hcp ruthenium metal in P6$_{3}$/mmc, substitutional zinc dopant, 1 of 36 replaced | DFT-PBEsol | density of states within about 0.4 eV of the Fermi level: 0.815 states/eV per atom